Calculated properties

A surface Ru atom (bonded to 6 Al and 4 Ru, and to Cl of the adsorbate; 0.2 Å above the adsorbate-free surface's top heavy atom; one of 4 alike) beside intact adsorbed HfCl4 on clean (110) surface of RuAl (coverage 1.00 per nm²) was studied in r²SCAN+rVV10 (remark: at best metastable, as a reacted form is lower), where its shortest Ru–Al bond equals 2.54 Å, its d_max(Ru–Al) equals 2.69 Å, its length of the shortest ruthenium–ruthenium bond equals 2.99 Å, its d_max(Ru–Ru) equals 3.11 Å and its Ru(surface)-Cl(adsorbate) bond distance equals 2.50 Å.